Computed values

r2SCAN+rVV10 with HSE06 band edges gives the magnesium telluride (11-20)/magnesium heptaboride (011) heterojunction a hole barrier from MgTe into MgB$_{7}$ of -0.727 eV and an electron barrier from MgB$_{7}$ into MgTe of 0.233 eV.
r2SCAN+rVV10 with HSE06 band edges gives the lead telluride (111)/rhombohedral alumina(01-12) heterojunction, lattice match 2 a hole barrier from PbTe into Al$_{2}$O$_{3}$ of 3.71 eV and an electron barrier from Al$_{2}$O$_{3}$ into PbTe of -4.10 eV.
r2SCAN+rVV10 with HSE06 band edges gives the calcium orthostannate (010)/calcium oxide (100) heterojunction a hole barrier from Ca$_{2}$SnO$_{4}$ into CaO of -0.147 eV and an electron barrier from CaO into Ca$_{2}$SnO$_{4}$ of -0.984 eV.
r2SCAN+rVV10 with HSE06 band edges predicts that the gadolinium tantalate (001)/Lu$_{2}$WO$_{6}$(100) heterojunction (remark: 4f levels left out) has a hole barrier from GdTaO$_{4}$ into Lu$_{2}$WO$_{6}$ of -0.240 eV and an electron barrier from Lu$_{2}$WO$_{6}$ into GdTaO$_{4}$ of 0.620 eV.
r2SCAN+rVV10 with HSE06 band edges predicts that the KLaO$_{2}$(10-14)/trigonal lanthanum oxide (01-11) heterojunction has a hole barrier from KLaO$_{2}$ into La$_{2}$O$_{3}$ of 0.140 eV and an electron barrier from La$_{2}$O$_{3}$ into KLaO$_{2}$ of -0.00424 eV.
r2SCAN+rVV10 with HSE06 band edges gives the tungsten diselenide (0001)/lithium selenide (111) heterojunction a hole barrier from WSe$_{2}$ into Li$_{2}$Se of 0.0420 eV and an electron barrier from Li$_{2}$Se into WSe$_{2}$ of -2.22 eV.
r2SCAN+rVV10 with HSE06 band edges gives P-3m1 SrMg2Bi2(0001) on Fm-3m Xe(111), fit 2 a hole barrier from SrMg$_{2}$Bi$_{2}$ into Xe of 4.41 eV and an electron barrier from Xe into SrMg$_{2}$Bi$_{2}$ of -2.00 eV.
r2SCAN+rVV10 with HSE06 band edges predicts that the Sr$_{2}$ZnN$_{2}$(001)/calcium sulfide (100) heterojunction has a hole barrier from Sr$_{2}$ZnN$_{2}$ into CaS of 0.352 eV and an electron barrier from CaS into Sr$_{2}$ZnN$_{2}$ of -1.42 eV.
r2SCAN+rVV10 with HSE06 band edges gives the germanium(110)/aluminum phosphide (110) heterojunction a hole barrier from Ge into AlP of 1.96 eV and an electron barrier from AlP into Ge of 0.362 eV.
r2SCAN+rVV10 with HSE06 band edges gives Pnma Sr2Sn(100) on Fd-3m Si(110), fit 2 a hole barrier from Sr$_{2}$Sn into Si of 0.297 eV and an electron barrier from Si into Sr$_{2}$Sn of -0.291 eV.
r2SCAN+rVV10 with HSE06 band edges predicts that the calcium chloride (110)/lanthanum copper oxysulfide (101) heterojunction has a hole barrier from CaCl$_{2}$ into LaCuOS of -2.09 eV and an electron barrier from LaCuOS into CaCl$_{2}$ of 2.10 eV.
r2SCAN+rVV10 with HSE06 band edges gives the cubic germanium telluride (111)/lithium cyanamide (100) heterojunction a hole barrier from GeTe into Li$_{2}$CN$_{2}$ of 1.88 eV and an electron barrier from Li$_{2}$CN$_{2}$ into GeTe of -2.75 eV.